We ran DFT-r2SCAN on the (100) surface of stannite Cu2CdGeSe4 in I-42m (5.7 Å film) and found that its valence band maximum below the vacuum level is 5.44 eV.

We ran PET-MAD-S 1.6 (machine-learned potential) on Sn2Si5 in C2/m (remark: without LO-TO splitting) and found that its highest Γ-point phonon frequency is 479 cm⁻¹.